DFT results

At the HSE06-D3(BJ)//r2SCAN+rVV10 with a ωB97M-V cluster correction level, the etch step (*O)3Si(CH3) + HCl(g) → (*O)3SiCl + CH4(g) (HCl replacing CH3) on α-cristobalite SiO2(101) with 4.9 single silanols per nm² (1.63 nm² cell) (remark: r2SCAN+rVV10 missed its lab check on barriers) shows an activation energy from the adsorbed state of 2.19 eV.

According to PBEsol on HSE06 geometries, the lutetium–indium complex (Lu_Hf–In_Hf) in monoclinic hafnia [P2₁/c] (charge -1, spin 1/2, about C1 symmetry, nucleus: O with 2 Hf at 2.01 to 2.13 Å and 1 In at 2.11 Å, 2.85 Å from the atom with the most spin) (remark: this charge is never the stable one) has an isotropic ¹⁷O hyperfine constant A_iso of -4.83 MHz, an anisotropic ¹⁷O hyperfine coupling constant b (A∥ = a + 2b) of -9.27 MHz, an e²qQ/h for ¹⁷O of -1.93 MHz and an atomic spin population (Voronoi partitioning) of 0.059 electrons.